Simulation summary

Compound	Symmetry	Case	Functional	Remark	Result
Ta₂RuCo₂Ni₃	Amm2	-	HSE06	-	formation energy from the elements -0.27 eV atom⁻¹
Sr5Ga2	C2/c	-	PBEsol	-	elastic Debye temperature θD 155.7 K
Co₂AgSn₄	R3̄m	(101̄1) surface, 7.1 Å film	LDA	-	average DOS within approximately ±0.2 eV of the Fermi level 0.713 states/eV per atom
ordered HgSn₀.₅Si₀.₅As₂	Fmm2	-	r²SCAN	-	mean atomic volume 26.3 Å^3/atom
ordered NbWGe₁.₅Si₂.₅	Pmm2	substitutional bismuth on the germanium site (site 2 of 3), 1 in 6	r²SCAN	-	average DOS within approximately ±0.4 eV of the Fermi level 0.264 states/eV per atom
ZnSnF6	R-3	(10-10) surface, 6.0 Å film	HSE06	-	computed Eg 4.66 eV
Ni₉Sn₂Sb	I4/mmm	neutral tin vacancy, 48-atom cell	r²SCAN	-	average DOS within approximately ±0.4 eV of the Fermi level 0.998 states/eV per atom
La3Sb	Pm-3m	Si substituting for Sb, 1 in 8	PBEsol	-	average DOS within approximately ±0.4 eV of the Fermi level 1.129 states/eV per atom
PbAt₂	R3̄m	free-standing 2D crystal, 3 layers	r2SCAN+rVV10	-	cleavage energy 0.22 J/m²
NaOsO₃	Pnma	(100) surface, 10.7 Å film	vdW-DF-cx	doubtful: it includes the strain energy of another functional's geometry	surface energy 1.40 J/m²
Ba2MgH6	Fm-3m	-	PET-MAD-S 1.6 (machine-learned potential)	-	formation energy from the elements -0.52 eV atom⁻¹
Ti₃Ru₄Al	I4/mmm	(100) surface, 4.3 Å film	r²SCAN	-	average nearest-neighbour interatomic distance 2.478 Å; slab thickness between the outermost nuclei 2.158 Å; shortest interatomic contact 2.451 Å